Relaxed structures from a DFT study of interstitial N at the coincidence interface of Pnma NiSi(010) with Ta-terminated WC-type TaN(0001)

They can include metastable forms and reference structures, such as a clean host or a free molecule. Learned potentials proposed many of the starting structures, and made any amorphous part.

A periodic cell (N58Ni72Si72Ta76), relaxed in r2SCAN with the first 58 atoms held:
278
Lattice="5.1101 5.5699 0 -15.3303 11.1397 0 -0.7997 1.3897 23.2833" pbc="T T T"
Ni -5.706 10.782 0.133
Si 3.203 4.311 0.188
Ni 1.537 6.147 0.25
Si -11.714 9.911 0.244
Ni -13.407 11.469 0.21
Si -9.02 13.521 0.212
Ni -1.057 0.913 0.331
Si 0.641 2.353 0.281
Si -1.726 4.547 0.31
Si -9.802 7.371 0.289
Si -7.123 8.72 0.261
Ni -8.191 11.133 0.304
Ni -10.764 12.067 0.304
Ni -5.947 6.6 0.428
Ni -0.877 6.773 0.406
Si -4.217 8.342 0.368
Si -1.801 9.191 0.352
Ni -3.2 11.145 0.428
Ni -3.438 6.082 0.469
Si 0.846 8.458 0.471
N -1.903 2.437 19.924
N 2.139 5.364 19.903
N 0.242 7.666 19.917
N -12.416 11.509 19.925
N -9.488 11.824 19.906
N -6.497 12.125 19.926
N -14.309 13.854 19.919
N -11.359 14.149 19.904
N -8.415 14.457 19.9
N -10.294 16.795 19.917
N -3.801 4.75 19.964
N -0.84 5.051 19.951
N -5.695 7.109 19.98
N -2.747 7.384 19.996
N -10.554 9.184 19.959
N -7.588 9.476 19.951
N -4.634 9.766 19.971
N -1.7 10.045 20.001
N -3.565 12.411 19.983
Ta 1.862 7.042 21.324
Ta -7.904 11.197 21.326
Ta -9.766 13.466 21.331
Ta -0.34 1.745 21.382
Ta 0.819 4.392 21.363
Ta -4.139 6.348 21.449
Ta -1.116 6.737 21.421
Ta -5.986 8.781 21.414
Ta -0.087 9.301 21.376
Ta -4.951 11.445 21.409
Ta -12.706 13.131 21.354
Ta -6.839 13.784 21.362
Ta -11.604 15.769 21.408
Ta -8.736 16.132 21.385
Ta -2.147 4.115 21.474
Ta -7.13 6.185 21.466
Ta -8.928 8.512 21.467
Ta -3.072 9.076 21.471
Ta -10.824 10.837 21.452
Ni -10.8 14.215 1.74
Si -9.959 16.365 1.744
Si -7.125 12.451 1.806
Si -12.506 12.709 1.825
Ni -0.784 3.141 1.945
Ni 1.773 3.711 1.894
Si 0.137 5.336 1.924
Si 2.615 7.212 1.949
Si -9.843 10.742 1.911
Ni -8.216 14.82 1.858
Ni -10.765 8.614 1.968
Ni -3.257 3.893 2.146
Si -4.985 5.376 2.098
Si -7.457 6.951 2.124
Ni -5.753 8.595 2.126
Si -2.363 7.154 2.155
Ni -0.66 8.695 2.22
Ni -8.223 9.195 2.196
Si -4.846 10.78 2.183
Ni -3.19 9.299 2.257
Si 3.484 4.309 3.435
Ni -0.771 0.929 3.452
Si 0.918 2.418 3.53
Ni -13.496 11.382 3.494
Ni -10.901 12.086 3.478
Si -9.208 13.581 3.488
Ni 1.785 5.855 3.603
Si -11.784 9.891 3.566
Ni -8.342 11.398 3.621
Si -1.607 4.408 3.695
Ni -0.747 6.565 3.741
Si -9.284 7.969 3.727
Ni -3.326 5.879 3.804
Si 0.94 8.068 3.771
Si -6.687 9.84 3.803
Ni -5.843 12.049 3.761
Ni -5.875 6.528 3.875
Si -4.215 8.051 3.859
Si -1.601 9.922 3.869
Ni -3.311 11.376 3.862
Si -12.532 12.659 5.141
Ni -10.865 14.182 5.117
Si -10.004 16.368 5.121
Ni -0.63 3.066 5.231
Ni 1.918 3.712 5.177
Si 2.801 7.125 5.23
Si -10.009 10.805 5.21
Ni -8.313 14.861 5.202
Si 0.256 5.259 5.319
Ni -10.892 8.612 5.317
Si -7.464 12.674 5.304
Ni -3.192 3.755 5.399
Ni -8.343 9.272 5.37
Si -4.9 5.251 5.501
Si -7.476 7.098 5.517
Si -2.327 7.136 5.451
Ni -0.639 8.639 5.492
Ni -3.225 9.289 5.528
Si -4.935 10.782 5.483
Ni -5.787 8.611 5.559
Ni -0.706 0.945 6.797
Ni -13.5 11.407 6.821
Si -9.308 13.604 6.839
Si -11.813 15.396 6.827
Si 0.959 2.471 6.874
Si -1.528 4.387 6.936
Ni 1.896 5.831 6.909
Si -11.806 9.88 6.949
Ni -8.483 11.398 6.935
Ni -10.979 12.073 6.862
Ni -0.647 6.53 7.045
Si -9.379 7.994 7.042
Ni -3.26 5.83 7.089
Si 1.036 8.032 7.092
Ni -5.947 12.074 7.087
Ni -5.863 6.502 7.191
Si -4.167 8.024 7.235
Si -6.843 9.867 7.165
Si -1.619 9.861 7.216
Ni -3.333 11.357 7.151
Si -10.056 16.335 8.36
Ni -0.582 3.195 8.549
Ni 1.991 3.68 8.524
Si -12.528 12.612 8.538
Ni -10.832 14.139 8.516
Ni -8.326 14.886 8.477
Si 2.969 7.005 8.575
Si -10.042 10.884 8.607
Si -7.662 12.704 8.619
Ni -3.062 3.743 8.684
Si 0.471 5.32 8.727
Si -2.217 7.003 8.73
Ni -8.473 9.178 8.693
Si -4.843 5.212 8.799
Si -7.529 7.083 8.834
Ni -11.025 8.613 8.776
Ni -5.849 8.619 8.813
Ni -0.521 8.572 8.793
Si -4.965 10.867 8.752
Ni -3.22 9.276 8.897
Si 0.807 2.315 9.993
Ni -13.686 11.326 10.03
Si -1.257 4.674 10.426
Ni 2.293 5.565 10.411
Ni -3.28 5.653 10.423
Ni -5.871 6.528 10.438
Ni -11.16 12.122 10.376
Si -11.965 14.569 10.45
Si -9.488 14.682 10.442
Ni 0.098 6.596 10.547
Si -9.765 7.655 10.502
Si -12.044 9.885 10.51
Ni -6.502 11.966 10.508
Ni -1.818 2.408 10.588
Si 4.501 5.932 10.584
Si -4.239 7.956 10.595
Si -7.319 9.693 10.612
Si -1.461 9.983 10.621
Ni -3.209 11.49 10.577
Si -8.838 12.158 10.638
Si 1.091 8.722 10.654
Ni -9.724 9.936 10.695
Ni -2.029 7.841 10.772
Ni -5.058 9.976 10.76
N 1.009 2.812 11.603
Ta -2.291 4.085 12.745
Ta 0.741 4.444 12.734
Ta 1.798 7.019 12.695
Ta -13.777 10.522 12.669
Ta -12.714 13.205 12.676
Ta -9.727 13.477 12.717
Ta -6.694 13.799 12.666
Ta -11.639 15.844 12.745
Ta -0.349 1.778 12.793
Ta -7.024 6.118 12.79
Ta -4.093 6.434 12.78
Ta -1.183 6.653 12.778
Ta -8.813 8.508 12.774
Ta -5.96 8.751 12.773
Ta -3.063 9.16 12.755
Ta -0.116 9.352 12.787
Ta -10.788 10.9 12.768
Ta -7.825 11.162 12.779
Ta -4.897 11.482 12.77
N -1.945 2.421 14.201
N 1.02 2.745 14.212
N -3.852 4.772 14.241
N -0.878 5.049 14.218
N 2.098 5.367 14.184
N -8.632 6.834 14.238
N -5.685 7.112 14.248
N -2.762 7.423 14.22
N 0.191 7.683 14.201
N -10.5 9.188 14.184
N -7.533 9.476 14.237
N -4.638 9.778 14.222
N -1.692 10.057 14.25
N -12.416 11.517 14.161
N -9.429 11.821 14.212
N -6.472 12.129 14.204
N -11.356 14.157 14.165
N -8.354 14.466 14.157
N -10.266 16.803 14.192
Ta -0.329 1.746 15.627
Ta -2.221 4.084 15.635
Ta 0.744 4.388 15.621
Ta -1.147 6.722 15.645
Ta 1.819 7.02 15.614
Ta -8.919 8.498 15.646
Ta -13.767 10.548 15.592
Ta -10.806 10.842 15.619
Ta -7.84 11.142 15.636
Ta -12.696 13.18 15.598
Ta -9.729 13.483 15.603
Ta -6.765 13.781 15.602
Ta -11.62 15.818 15.608
Ta -7.05 6.146 15.672
Ta -4.098 6.432 15.663
Ta -5.968 8.787 15.66
Ta -3.024 9.074 15.66
Ta -0.069 9.359 15.654
Ta -4.888 11.431 15.65
N -12.422 11.518 17.048
N -11.346 14.157 17.041
N -8.384 14.459 17.04
N -1.937 2.432 17.066
N -3.825 4.767 17.097
N -0.867 5.062 17.08
N 2.101 5.359 17.053
N -5.701 7.117 17.112
N -2.751 7.409 17.106
N 0.208 7.701 17.079
N -10.538 9.182 17.066
N -7.578 9.472 17.088
N -4.622 9.762 17.102
N -1.674 10.047 17.112
N -9.463 11.817 17.056
N -6.499 12.12 17.069
N -3.545 12.407 17.103
N -14.303 13.865 17.054
N -10.269 16.792 17.053
Ta -0.325 1.747 18.499
Ta -2.207 4.086 18.534
Ta 0.755 4.381 18.503
Ta -1.136 6.719 18.532
Ta 1.832 7.019 18.491
Ta -8.933 8.498 18.541
Ta -5.976 8.781 18.544
Ta -0.06 9.356 18.533
Ta -10.82 10.836 18.515
Ta -7.858 11.134 18.502
Ta -4.899 11.427 18.535
Ta -12.7 13.178 18.486
Ta -9.745 13.478 18.478
Ta -6.782 13.778 18.503
Ta -11.623 15.817 18.493
Ta -8.665 16.112 18.492
Ta -7.054 6.141 18.563
Ta -4.094 6.426 18.556
Ta -3.019 9.067 18.562

A slab (N58Ni72Si72Ta76), relaxed in r2SCAN with the first 58 atoms held:
278
Lattice="5.1101 5.5699 0 -15.3303 11.1397 0 0 0 34.4" pbc="T T F"
N -0.074 0.085 13.691
N -1.903 2.437 13.698
N 1.021 2.714 13.693
N -3.801 4.75 13.738
N -0.84 5.051 13.725
N 2.139 5.364 13.677
N 0.242 7.666 13.691
N -10.554 9.184 13.733
N -7.588 9.476 13.725
N -4.634 9.766 13.745
N -12.416 11.509 13.699
N -9.488 11.824 13.68
N -6.497 12.125 13.7
N -11.359 14.149 13.678
N -8.415 14.457 13.674
N -8.675 6.841 13.757
N -5.695 7.109 13.754
N -2.747 7.384 13.77
N -1.7 10.045 13.775
Ta 0.819 4.392 15.137
Ta 1.862 7.042 15.098
Ta -7.904 11.197 15.1
Ta -12.706 13.131 15.128
Ta -9.766 13.466 15.105
Ta -6.839 13.784 15.136
Ta -0.34 1.745 15.156
Ta -2.147 4.115 15.248
Ta 3.726 4.629 15.182
Ta -7.13 6.185 15.24
Ta -4.139 6.348 15.224
Ta -1.116 6.737 15.195
Ta -8.928 8.512 15.241
Ta -5.986 8.781 15.188
Ta -3.072 9.076 15.245
Ta -0.087 9.301 15.15
Ta -13.846 10.562 15.159
Ta -10.824 10.837 15.226
Ta -4.951 11.445 15.183
Si 2.403 5.701 17.246
Ni -6.505 12.171 17.19
Ni 1.123 1.718 17.268
Si -0.159 3.743 17.339
Ni 0.737 7.537 17.307
Si -10.601 8.76 17.346
Si -7.922 10.109 17.319
Si -12.514 11.301 17.301
Si -9.82 14.911 17.269
Ni -1.857 2.303 17.388
Si -2.525 5.937 17.367
Si -5.017 9.732 17.426
Si -2.6 10.581 17.409
Ni -8.991 12.522 17.361
Ni -11.563 13.456 17.361
Si -5.064 4.278 17.529
Ni -9.11 6.964 17.486
Ni -4.237 7.472 17.526
Ni -6.747 7.99 17.485
Ni -1.676 8.162 17.463
N 1.066 2.714 5.338
Ta -12.737 13.191 6.431
Ta -0.321 1.744 6.469
Ta -5.159 3.803 6.538
Ta -2.219 4.104 6.536
Ta 0.755 4.374 6.464
Ta 3.743 4.659 6.521
Ta -7.029 6.137 6.546
Ta -4.083 6.442 6.543
Ta -1.135 6.743 6.53
Ta 1.83 7.035 6.518
Ta -8.904 8.468 6.53
Ta -5.954 8.772 6.541
Ta -3.003 9.077 6.543
Ta -13.741 10.504 6.518
Ta -10.783 10.808 6.507
Ta -7.83 11.111 6.52
Ta -4.875 11.408 6.535
Ta -9.71 13.461 6.502
Ta -6.748 13.753 6.516
N -0.061 0.073 7.967
N -1.941 2.431 7.987
N 1.017 2.721 7.982
N -3.814 4.777 8.005
N -0.868 5.076 7.993
N 2.09 5.367 7.974
N -8.648 6.82 8.009
N -5.694 7.116 8.017
N -2.742 7.417 8.012
N 0.212 7.713 7.996
N -10.526 9.164 7.987
N -7.571 9.456 8
N -4.617 9.753 8.013
N -1.664 10.051 8.016
N -12.414 11.507 7.968
N -9.45 11.799 7.976
N -6.494 12.095 7.991
N -11.339 14.147 7.967
N -8.378 14.444 7.971
Ta -0.334 1.743 9.38
Ta -5.172 3.799 9.416
Ta -2.212 4.091 9.404
Ta 0.742 4.386 9.382
Ta 3.7 4.673 9.377
Ta -7.052 6.141 9.429
Ta -4.095 6.436 9.426
Ta -1.139 6.731 9.41
Ta 1.819 7.023 9.389
Ta -8.932 8.484 9.411
Ta -5.974 8.777 9.422
Ta -3.019 9.074 9.428
Ta -13.776 10.539 9.378
Ta -10.816 10.83 9.385
Ta -7.855 11.122 9.396
Ta -4.897 11.416 9.415
Ta -12.698 13.172 9.369
Ta -9.741 13.467 9.375
Ta -6.779 13.762 9.392
N -0.057 0.083 10.825
N -1.932 2.432 10.837
N 1.02 2.722 10.821
N 2.096 5.357 10.826
N -10.543 9.172 10.845
N -12.425 11.514 10.826
N -9.47 11.805 10.831
N -6.506 12.104 10.844
N -11.353 14.151 10.818
N -8.392 14.45 10.824
N -3.82 4.772 10.868
N -0.863 5.067 10.852
N -8.659 6.827 10.872
N -5.704 7.115 10.879
N -2.748 7.41 10.878
N 0.211 7.706 10.852
N -7.585 9.461 10.857
N -4.626 9.755 10.874
N -1.673 10.049 10.882
Ta -0.326 1.746 12.267
Ta -5.168 3.788 12.304
Ta -2.205 4.087 12.304
Ta 0.754 4.38 12.271
Ta 3.706 4.675 12.266
Ta -7.055 6.139 12.331
Ta -4.093 6.426 12.326
Ta -1.135 6.72 12.303
Ta 1.833 7.02 12.264
Ta -8.935 8.492 12.312
Ta -5.978 8.777 12.314
Ta -3.018 9.066 12.333
Ta -13.778 10.54 12.269
Ta -10.822 10.831 12.288
Ta -7.861 11.127 12.272
Ta -4.901 11.421 12.306
Ta -12.703 13.176 12.258
Ta -9.748 13.473 12.253
Ta -6.784 13.772 12.279
Si -0.546 1.053 18.805
Ni 3.729 4.473 18.804
Si 2.021 2.975 18.875
Ni -14.126 10.656 18.91
Si -7.922 13.858 18.86
Si -3.301 3.028 19.013
Ni -1.588 4.532 19.007
Ni 0.965 5.11 18.955
Si -0.67 6.733 18.993
Ni -11.551 10.014 19.03
Si -10.634 12.146 18.974
Ni -4.058 5.279 19.215
Si -5.769 6.776 19.165
Si -8.232 8.35 19.191
Si -3.162 8.53 19.224
Ni -6.533 10.002 19.184
Si -5.615 12.189 19.241
Ni -1.457 10.083 19.288
Ni -8.999 10.61 19.261
Ni -3.973 10.689 19.326
Ni 1.033 1.655 20.543
Ni -1.58 2.325 20.521
Si 2.676 5.701 20.508
Ni -11.698 13.506 20.533
Si -10.002 14.999 20.546
Si 0.104 3.826 20.599
Si -12.574 11.315 20.609
Ni 0.978 7.246 20.68
Ni -9.123 12.82 20.678
Si -4.971 3.886 20.85
Si -2.413 5.777 20.779
Ni -1.549 7.941 20.825
Si -10.058 9.38 20.779
Si -7.452 11.271 20.847
Ni -6.623 13.471 20.817
Si -7.488 5.744 20.945
Ni -9.189 7.218 20.938
Ni -4.114 7.264 20.902
Si -4.988 9.442 20.925
Ni -6.649 7.919 20.952
Si -0.589 1.066 22.188
Si 1.998 2.924 22.197
Ni 3.67 4.451 22.186
Ni -14.213 10.729 22.247
Si -3.121 2.923 22.323
Ni -1.439 4.438 22.332
Ni 1.105 5.109 22.256
Si -10.791 12.261 22.276
Si -8.254 14.132 22.345
Si -0.568 6.632 22.41
Ni -11.67 10.058 22.357
Ni -9.12 10.722 22.394
Ni -3.992 5.127 22.5
Si -3.117 8.515 22.549
Si -5.7 12.204 22.534
Si -5.68 6.641 22.6
Si -8.235 8.533 22.57
Ni -6.549 10.028 22.598
Ni -1.432 10.023 22.583
Ni -3.999 10.692 22.605
Ni 1.026 1.676 23.887
Ni -1.504 2.309 23.891
Si 0.181 3.823 23.939
Si 2.703 5.634 23.914
Ni -11.784 13.532 23.912
Si -10.101 15.067 23.926
Ni 1.069 7.191 24
Si -12.59 11.35 23.98
Ni -9.23 12.887 23.987
Si -2.352 5.704 24.092
Si -10.137 9.485 24.069
Ni -6.688 13.547 24.102
Si -4.892 3.841 24.197
Ni -9.223 7.247 24.185
Ni -4.036 7.217 24.21
Ni -1.465 7.893 24.156
Si -7.582 11.355 24.152
Si -7.512 5.699 24.307
Ni -6.64 7.89 24.287
Si -4.967 9.419 24.289
Si -0.646 0.996 25.483
Ni -14.199 10.768 25.535
Si -2.933 2.83 25.614
Ni -1.324 4.433 25.622
Ni 3.616 4.398 25.591
Ni 1.157 4.995 25.604
Ni -9.203 10.771 25.678
Si -10.745 12.467 25.655
Si -8.307 14.217 25.671
Si 1.926 2.755 25.763
Si -0.412 6.576 25.777
Si -3.036 8.553 25.802
Si -8.374 8.661 25.772
Ni -6.645 10.092 25.817
Ni -11.711 10.205 25.777
Si -5.79 12.26 25.79
Ni -3.885 5.029 25.901
Si -5.6 6.546 25.909
Ni -1.306 9.986 25.949
Ni -4.065 10.743 25.917
Ni 1.416 7.015 27.229
Ni -6.76 7.957 27.163
Ni 0.697 1.361 27.285
Ni -3.977 7.241 27.307
Ni -9.337 7.404 27.314
Ni -1.384 7.794 27.343
Si -12.572 11.655 27.347
Ni -6.871 13.569 27.315
Ni -11.613 13.803 27.342
Si 0.045 3.614 27.408
Si -2.24 5.767 27.446
Si -4.712 3.519 27.491
Si -7.579 5.973 27.518
Si -10.198 9.461 27.487
Si -10.338 15.857 27.499
Si 2.304 4.774 27.626
Si -5.084 9.263 27.584
Si -8.014 11.503 27.574
Ni -2.403 3.575 27.72
Si -1.512 1.453 27.846
Ni -10.302 11.678 27.762
Ni -2.95 9.491 27.899
Ni -5.868 11.281 27.868
Si -9.238 13.709 27.887

A slab (N58Ni72Si72Ta76), relaxed in r2SCAN with the first 58 atoms held:
278
Lattice="5.1101 5.5699 0 -15.3303 11.1397 0 0 0 34.4" pbc="T T F"
N -0.074 0.085 13.691
N -1.903 2.437 13.698
N 1.021 2.714 13.693
N -3.801 4.75 13.738
N -0.84 5.051 13.725
N 2.139 5.364 13.677
N 0.242 7.666 13.691
N -10.554 9.184 13.733
N -7.588 9.476 13.725
N -4.634 9.766 13.745
N -12.416 11.509 13.699
N -9.488 11.824 13.68
N -6.497 12.125 13.7
N -11.359 14.149 13.678
N -8.415 14.457 13.674
N -8.675 6.841 13.757
N -5.695 7.109 13.754
N -2.747 7.384 13.77
N -1.7 10.045 13.775
Ta 0.819 4.392 15.137
Ta 1.862 7.042 15.098
Ta -7.904 11.197 15.1
Ta -12.706 13.131 15.128
Ta -9.766 13.466 15.105
Ta -6.839 13.784 15.136
Ta -0.34 1.745 15.156
Ta -2.147 4.115 15.248
Ta 3.726 4.629 15.182
Ta -7.13 6.185 15.24
Ta -4.139 6.348 15.224
Ta -1.116 6.737 15.195
Ta -8.928 8.512 15.241
Ta -5.986 8.781 15.188
Ta -3.072 9.076 15.245
Ta -0.087 9.301 15.15
Ta -13.846 10.562 15.159
Ta -10.824 10.837 15.226
Ta -4.951 11.445 15.183
Si 2.403 5.701 17.246
Ni -6.505 12.171 17.19
Ni 1.123 1.718 17.268
Si -0.159 3.743 17.339
Ni 0.737 7.537 17.307
Si -10.601 8.76 17.346
Si -7.922 10.109 17.319
Si -12.514 11.301 17.301
Si -9.82 14.911 17.269
Ni -1.857 2.303 17.388
Si -2.525 5.937 17.367
Si -5.017 9.732 17.426
Si -2.6 10.581 17.409
Ni -8.991 12.522 17.361
Ni -11.563 13.456 17.361
Si -5.064 4.278 17.529
Ni -9.11 6.964 17.486
Ni -4.237 7.472 17.526
Ni -6.747 7.99 17.485
Ni -1.676 8.162 17.463
N -14.324 11.991 5.51
Ta -13.617 10.437 6.443
Ta -12.671 13.195 6.448
Ta -0.35 1.875 6.458
Ta -5.158 3.811 6.539
Ta -2.212 4.135 6.53
Ta 0.762 4.457 6.523
Ta 3.695 4.653 6.493
Ta -7.028 6.135 6.549
Ta -4.08 6.446 6.546
Ta -1.126 6.758 6.533
Ta 1.838 7.053 6.52
Ta -8.884 8.458 6.536
Ta -5.944 8.764 6.546
Ta -2.998 9.076 6.549
Ta -10.726 10.782 6.506
Ta -7.823 11.097 6.524
Ta -4.87 11.399 6.537
Ta -9.739 13.449 6.505
Ta -6.73 13.722 6.513
N -12.404 11.487 7.943
N -11.354 14.145 7.938
N -0.087 0.078 7.971
N -1.967 2.453 7.997
N 1.008 2.743 7.959
N -3.818 4.788 8.011
N -0.865 5.092 7.994
N 2.097 5.374 7.981
N -8.644 6.815 8.013
N -5.692 7.115 8.022
N -2.741 7.421 8.017
N 0.214 7.723 8.002
N -10.514 9.146 7.988
N -7.563 9.448 8.006
N -4.613 9.75 8.018
N -1.662 10.053 8.021
N -9.447 11.789 7.98
N -6.489 12.085 7.995
N -8.386 14.403 7.982
Ta -0.336 1.747 9.368
Ta -5.173 3.805 9.42
Ta -2.217 4.101 9.409
Ta 0.742 4.391 9.39
Ta 3.704 4.678 9.369
Ta -7.051 6.14 9.433
Ta -4.096 6.44 9.43
Ta -1.139 6.739 9.415
Ta 1.817 7.032 9.396
Ta -8.929 8.478 9.416
Ta -5.972 8.775 9.427
Ta -3.018 9.075 9.433
Ta -13.783 10.534 9.356
Ta -10.815 10.821 9.385
Ta -7.852 11.115 9.4
Ta -4.896 11.412 9.418
Ta -12.704 13.17 9.357
Ta -9.741 13.457 9.376
Ta -6.78 13.753 9.392
N -0.057 0.084 10.811
N -1.932 2.436 10.837
N 1.022 2.72 10.815
N 2.1 5.361 10.826
N -10.544 9.17 10.846
N -12.431 11.512 10.813
N -9.472 11.802 10.829
N -6.506 12.101 10.846
N -11.356 14.151 10.811
N -8.395 14.449 10.818
N -3.82 4.775 10.871
N -0.863 5.07 10.854
N -8.658 6.825 10.875
N -5.704 7.115 10.883
N -2.747 7.412 10.881
N 0.212 7.708 10.854
N -7.584 9.458 10.861
N -4.625 9.754 10.877
N -1.672 10.05 10.886
Ta -0.325 1.746 12.264
Ta -5.167 3.789 12.306
Ta -2.204 4.088 12.307
Ta 0.756 4.38 12.273
Ta 3.706 4.675 12.262
Ta -7.055 6.139 12.334
Ta -4.093 6.427 12.329
Ta -1.134 6.721 12.306
Ta 1.834 7.021 12.266
Ta -8.936 8.492 12.314
Ta -5.978 8.777 12.316
Ta -3.018 9.066 12.335
Ta -13.778 10.539 12.261
Ta -10.824 10.83 12.287
Ta -7.862 11.126 12.274
Ta -4.901 11.421 12.308
Ta -12.703 13.175 12.254
Ta -9.749 13.472 12.251
Ta -6.786 13.772 12.279
Si -0.547 1.053 18.803
Ni 3.729 4.473 18.802
Si 2.02 2.975 18.875
Ni -14.127 10.656 18.909
Si -7.922 13.858 18.858
Si -3.302 3.028 19.013
Ni -1.589 4.532 19.006
Ni 0.964 5.11 18.953
Si -0.671 6.732 18.992
Ni -11.552 10.014 19.029
Si -10.635 12.146 18.973
Ni -4.059 5.279 19.214
Si -5.77 6.774 19.164
Si -8.234 8.35 19.19
Si -3.163 8.529 19.223
Ni -6.534 10.002 19.183
Si -5.616 12.189 19.24
Ni -1.458 10.082 19.287
Ni -9 10.61 19.259
Ni -3.974 10.688 19.325
Ni 1.031 1.655 20.54
Ni -1.581 2.324 20.519
Si 2.674 5.7 20.506
Ni -11.699 13.506 20.53
Si -10.004 14.999 20.544
Si 0.102 3.825 20.597
Si -12.576 11.316 20.607
Ni 0.977 7.245 20.678
Ni -9.125 12.82 20.676
Si -4.972 3.884 20.848
Si -2.414 5.776 20.778
Ni -1.55 7.94 20.824
Si -10.06 9.379 20.777
Si -7.454 11.272 20.845
Ni -6.625 13.471 20.816
Si -7.489 5.744 20.943
Ni -9.19 7.217 20.936
Ni -4.115 7.263 20.9
Ni -6.651 7.918 20.949
Si -4.989 9.441 20.923
Si -0.592 1.065 22.186
Si 1.995 2.923 22.195
Ni 3.667 4.451 22.184
Ni -14.215 10.729 22.244
Si -3.123 2.922 22.322
Ni -1.441 4.436 22.33
Ni 1.103 5.107 22.254
Si -10.794 12.261 22.273
Si -8.256 14.132 22.342
Si -0.569 6.63 22.408
Ni -11.672 10.058 22.354
Ni -9.122 10.722 22.391
Ni -3.993 5.126 22.497
Si -3.119 8.515 22.546
Si -5.702 12.203 22.531
Si -5.682 6.64 22.598
Si -8.236 8.533 22.567
Ni -6.551 10.028 22.595
Ni -1.434 10.021 22.58
Ni -4.001 10.691 22.602
Ni 1.023 1.674 23.885
Ni -1.506 2.307 23.889
Si 0.179 3.822 23.937
Si 2.7 5.632 23.912
Ni -11.786 13.532 23.909
Si -10.104 15.066 23.924
Ni 1.067 7.189 23.998
Si -12.593 11.349 23.978
Ni -9.233 12.887 23.983
Si -2.355 5.702 24.089
Si -10.14 9.485 24.065
Si -7.585 11.354 24.148
Ni -6.691 13.546 24.098
Si -4.894 3.839 24.193
Ni -9.225 7.246 24.181
Ni -4.038 7.216 24.206
Ni -1.467 7.891 24.153
Si -7.514 5.698 24.303
Ni -6.643 7.889 24.283
Si -4.97 9.417 24.285
Si -0.648 0.994 25.481
Ni -14.201 10.766 25.533
Si -2.937 2.829 25.611
Ni -1.327 4.431 25.619
Ni 3.613 4.397 25.59
Ni 1.154 4.992 25.603
Ni -9.206 10.77 25.674
Si -10.747 12.466 25.652
Si -8.31 14.216 25.667
Si 1.923 2.753 25.761
Si -0.415 6.573 25.773
Si -3.039 8.552 25.798
Si -8.377 8.661 25.767
Ni -6.647 10.091 25.812
Ni -11.714 10.203 25.773
Si -5.792 12.259 25.785
Ni -3.889 5.027 25.897
Si -5.603 6.545 25.905
Ni -1.309 9.985 25.945
Ni -4.067 10.742 25.912
Ni 1.412 7.014 27.226
Ni -6.764 7.956 27.158
Ni 0.693 1.358 27.283
Ni -3.981 7.24 27.303
Ni -9.34 7.402 27.308
Ni -1.388 7.792 27.339
Si -12.575 11.653 27.344
Ni -6.873 13.566 27.31
Ni -11.615 13.801 27.339
Si 0.041 3.61 27.404
Si -2.245 5.766 27.443
Si -4.716 3.519 27.488
Si -7.582 5.972 27.514
Si -10.2 9.46 27.483
Si -10.34 15.854 27.497
Si 2.3 4.772 27.624
Si -5.087 9.261 27.579
Si -8.016 11.501 27.571
Ni -2.408 3.573 27.717
Si -1.517 1.451 27.843
Ni -10.305 11.676 27.758
Ni -2.953 9.489 27.894
Ni -5.871 11.279 27.862
Si -9.24 13.707 27.882
